Computed values

According to r2SCAN, Hg-site Ga (Ga_Hg) in Cd2HgZnTe4 (R3m, No. 160) (1 in 4) has a substitution energy E_sub of 0.3 eV.